We ran r2SCAN on heavily doped InP (F-43m) with 3.12% substitution of In by Cd ([Cd] = 6.1×10²⁰ cm⁻³) (without spin-orbit coupling, r2SCAN+rVV10 cell size and shape kept as before doping, periodically spaced neutral dopants) (remark: not checked against measurements) and found that its Fermi level position below the VBM in a rigid-band model of the undoped host with the same number of holes is 0.175 eV and its Fermi-level density of states N(E_F) for the same number of holes in rigid host bands is 5.3e+21 per eV per cm³.

When 2H-stacked WS2 (P63/mmc) in which arsenic substitutes for 1.56% of the sulfur atoms (impurity density 5.7×10²⁰ cm⁻³) (layered bulk crystal, periodic neutral dopants, pristine r2SCAN+rVV10 cell, no SOC) is calculated with TASK on r2SCAN+rVV10 geometries (remark: not checked against measurements), the Fermi level position below the valence band maximum is 0.343 eV and the depth of E_F below the CB edge is 1.663 eV.

When crystalline Si3Ge (P-4m2) with 3.8×10²⁰ cm⁻³ of B impurities at 3.12% Ge-site occupancy (ordered alloy supercell, periodic charge-neutral doping, pristine r2SCAN lattice constants, SOC not included) is calculated with LAK on r2SCAN geometries (remark: not checked against measurements), the Fermi level position below the valence band maximum is 0.180 eV and the depth of E_F below the CB edge is 1.111 eV.

When crystalline Si3Ge (P-4m2) with 7.5×10²⁰ cm⁻³ of B impurities at 2.08% Si-site occupancy (ordered alloy, periodic array of neutral dopants, site beside 4 Si, at the undoped r2SCAN lattice, site symmetry -42m, no spin-orbit coupling) is calculated with r2SCAN (remark: not checked against measurements; another form is close in energy, and other methods may prefer it), the Fermi level position below the VBM in a rigid-band model of the undoped host with the same number of holes is 0.285 eV and the Fermi-level density of states N(E_F) for the same number of holes in rigid host bands is 4.4e+21 per eV per cm³.

We ran TASK on r2SCAN geometries on heavily doped InP (F-43m) with 3.7% substitution of In by Mg ([Mg] = 7.3×10²⁰ cm⁻³) (without spin-orbit coupling, r2SCAN+rVV10 cell size and shape kept as before doping, periodically spaced neutral dopants) (remark: not checked against measurements) and found that its penetration of the Fermi level into the valence band of the impurity-free host with as many holes in a uniform negative background is 0.204 eV.

When heavily doped GaAs (F-43m) with 3.12% substitution of Ga by Be ([Be] = 6.9×10²⁰ cm⁻³) (periodic neutral impurities, r2SCAN lattice of the undoped host, spin-orbit coupling neglected) is calculated with HSE06 on r2SCAN geometries (remark: not checked against measurements), the Fermi level position below the valence band maximum is 0.229 eV and the depth of E_F below the CB edge is 1.535 eV.

When InP (F-43m) with Mg on 3.12% of the In sites (6.1×10²⁰ cm⁻³) (periodic array of neutral dopants, at the undoped r2SCAN+rVV10 lattice, no spin-orbit coupling) is calculated with HSE06 on r2SCAN geometries (remark: not checked against measurements), the Fermi level position below the VBM in a rigid-band model of the undoped host with the same number of holes is 0.182 eV and the Fermi-level density of states N(E_F) for the same number of holes in rigid host bands is 5.1e+21 per eV per cm³.

When 2H-WSe2 (P63/mmc) with As on 1.56% of the Se sites (5.0×10²⁰ cm⁻³) (bulk layered crystal, periodic array of neutral dopants, at the undoped r2SCAN+rVV10 lattice, no spin-orbit coupling) is calculated with TASK on r2SCAN+rVV10 geometries (remark: not checked against measurements), the Fermi level position below the VBM in a rigid-band model of the undoped host with the same number of holes is 0.265 eV and the Fermi-level density of states N(E_F) for the same number of holes in rigid host bands is 4.3e+21 per eV per cm³.